Computed values

ZrTi3Mo6Cr2 [R3m] by BEEF-vdW => D(E) averaged from about 0.4 eV below to about 0.4 eV above EF 0.749 states/eV per atom
MgTiGa₂ [#123] by RPA@r²SCAN => formation enthalpy -0.3 eV per atom
NbWMoC₃ [#38] by HISS => D(E) averaged from about 0.2 eV below to about 0.2 eV above EF 0.377 states/eV per atom
TiRhNiAl [#216] by BEEF-vdW => D(E) averaged from about 0.2 eV below to about 0.2 eV above EF 0.921 states/eV per atom, average vF 2.638 10⁵ m/s, G_VRH 42.98 GPa, aggregate Young's modulus Y (VRH) 119.1 GPa, elastic stiffness coefficient c11 189.7 GPa, elastic stiffness coefficient c12 164.6 GPa